{"formula": "bismuth tantalum oxide (Bi4Ta2O11)", "sg": "P-1", "xc": "G0W0 from r2SCAN (with r2SCAN's spin-orbit coupling added)", "calculated excess of the least direct gap over the band gap by G0W0 with spin-orbit coupling [eV]": 0.00}
{"formula": "MnPt5", "sg": "Cmmm", "xc": "r2SCAN, from the optical spectrum", "plasma energy of the free electrons [eV]": 5.43}